orthorhombic Ti4CdAg (Pmmn)
functional: HISS
calculated band-gap energy: 0.00 eV

monoclinic MgZn3SSe3 (Cm), (010) face, film 4.0 angstroms in thickness
functional: DFT (LDA)
electron affinity χ: 3.41 eV

hexagonal Ca6NiSb2 (P-62m), (10-10) face, film 14.2 angstroms in thickness
functional: DFT-PBEsol
specific surface energy: 0.61 J m-2

ScBi2S4Br (C2/m), Te substituting for Br, 1 in 6
functional: SCAN+rVV10
calculated energy gap between occupied and unoccupied states: 0.513 eV

delafossite PdCoO2 (R-3m), point defect Nb_Co, on 1 of 7 sublattice sites
functional: DFT-PBEsol
substitution energy E_sub: -2.63 eV

TaVB4 (P6/mmm), (11-20) surface, 9.1 Å film
functional: DFT-r2SCAN
electronic DOS in a window of about ±0.2 eV centered on the Fermi energy: 0.354 states/eV per atom

TiNbAlN (P-6m2), (11-20) surface, 6.0 Å film
functional: DFT-HSE06
calculated band-gap energy: 0.00 eV

monoclinic Ag4HgGe2S7 (Cc)
functional: DFT-HSE06
calculated width of the largest electronic gap close to EF: 1.640 eV
calculated energy gap between occupied and unoccupied states: 1.640 eV

orthorhombic WAlO4 (Cmmm), (010) face, film 10.0 angstroms in thickness
functional: DFT-r2SCAN
specific surface energy: 1.01 J m-2

tetragonal Ru4PdSi5 (P4/mmm), (110) face, film 4.1 angstroms in thickness
functional: HISS
calculated band-gap energy: 0.00 eV

orthorhombic NbFeP (Pnma), (010) face, film 3.6 angstroms in thickness
functional: PBEsol+DMFT
largest screened d-shell local moment in the paramagnetic phase: 0.679 Bohr magnetons
max. instantaneous d moment: 1.871 Bohr magnetons
quasiparticle mass enhancement: 1.646

monoclinic Y3Cu9Al2 (C2/m), point defect Al_Cu⁰ (10-fold site), cell size N_atoms = 28
functional: DFT-r2SCAN
mean radial shift ⟨Δr⟩ of the defect's first neighbours (negative if inward): 0.038 Å
largest displacement magnitude among host-lattice atoms: 0.118 Å

monoclinic barium orthotitanate (Ba2TiO4) (P21/c)
functional: DFT-PBEsol
lattice parameter a: 6.103 Å
length of lattice vector b: 7.614 Å
lattice parameter c: 11.74 Å
interaxial angle β in the conventional cell: 117.3 °

monoclinic HfSeTe (Pm), freestanding sheet, 2-layer
functional: HSE06+D3(BJ)
remark: doubtful
calculated Eg^dir: 0.358 eV

TiTa4W5 (P4/mmm)
functional: PET-MAD-S 1.6 (machine-learned potential)
bulk modulus B: 191 GPa

tetragonal TiMn3Ir2Al2 (P-4m2), point defect Co_Mn (14-fold site), on 1 of 12 sublattice sites
functional: HISS
electronic DOS in a window of about ±0.4 eV centered on the Fermi energy: 0.227 states/eV per atom
electron spin polarization in an energy window around EF: 54.20 %
total spin magnetic moment of the cell: 48 Bohr magnetons
maximum site-projected spin moment: 4.182 Bohr magnetons

orthorhombic Rb3KNa2Li2Te4 (Fmm2)
functional: DFT-PBEsol
heat of formation: -1.00 eV per atom

monoclinic Ba2SrMg3O6 (C2)
functional: DFT-r2SCAN
volume: 16.4 Å^3/atom

LaY3PtCu3 (Pmm2)
functional: vdW-DF2
calculated band-gap energy: 0.00 eV

orthorhombic Ta7MoSi4 (Imma), dopants on mutually distant sites
functional: DFT (LDA)
electronic DOS in a window of about ±0.4 eV centered on the Fermi energy: 0.643 states/eV per atom

hexagonal Y3PtIn3Sn2 (P-62m)
functional: DFT-r2SCAN
electronic DOS in a window of about ±0.2 eV centered on the Fermi energy: 0.551 states/eV per atom

hexagonal Ti6Ga2As (P-62m), (10-10) face, film 6.0 angstroms in thickness
functional: AM05
workfunction: 3.56 eV

rhombohedral PdNi2Sn4 (R-3m), (10-11) face, film 10.6 angstroms in thickness
functional: HISS
remark: doubtful: it includes the strain energy of another functional's geometry
specific surface energy: 1.01 J m-2

rhombohedral Sc4Rh2CoZn (R-3m), point defect Ir_Rh, on 1 of 8 sublattice sites
functional: DFT-r2SCAN
lattice parameter a: 4.537 Å
lattice parameter c: 22.36 Å
⟨d⟩ from the doped site to its 14 NNs: 2.966 Å
relative change in volume per atom: -0.026 %

tetragonal Pd7AlGe2 (I4/mmm), (100) face, film 6.0 angstroms in thickness
functional: DFT-HSE06
calculated band-gap energy: 0.00 eV

tetragonal Ta3TiVC5 (I4mm), point defect v_Ta⁰ (site 3 of 3), cell size N_atoms = 50
functional: r2SCAN+SOC
electronic DOS in a window of about ±0.4 eV centered on the Fermi energy: 0.312 states/eV per atom

tetragonal SrAg2Te2 (I4/mmm)
functional: DFT-PBEsol
Debye characteristic temperature from elastic data: 168.8 K

monoclinic Sr3In8Sn3 (C2/m), point defect V_Sn⁰ (10-fold site), cell size N_atoms = 28
functional: DFT-PBEsol
electronic DOS in a window of about ±0.4 eV centered on the Fermi energy: 0.417 states/eV per atom

CaPd2Au4 (I4/mmm), Zn substituting for Pd, 1 in 8
functional: DFT-r2SCAN
lattice parameter a: 6.959 Å
lattice parameter c: 5.343 Å
⟨d⟩ from the doped site to its 10 NNs: 2.788 Å
relative change in volume per atom: -0.210 %

tetragonal Pd2AuGa2 (P4/mbm), (100) face, film 3.6 angstroms in thickness
functional: HSE03+SOC
electronic DOS in a window of about ±0.2 eV centered on the Fermi energy: 0.458 states/eV per atom

NbCoGe (F-43m), Zr substituting for Nb, 1 in 8
functional: DFT (LDA)
calculated width of the largest electronic gap close to EF: 1.012 eV
calculated energy gap between occupied and unoccupied states: 0.000 eV

HfAsO4F (C2/m), Se substituting for O (site 1 of 3), 1 in 16
functional: DFT-HSE06
substitution energy E_sub: 3.25 eV